First-principles data

CaYAgS₃ (space group P2₁/m), (010) slab, 7.8 Å film / DFT-HSE06 / ionization potential (IP) 5.8 eV